{"compound": "Al5Cu3NiRh", "space_group": "No. 99", "system": "biaxially strained by -1% in the (100) plane", "method": "r²SCAN+SOC", "calculated band gap [eV]": 0.00}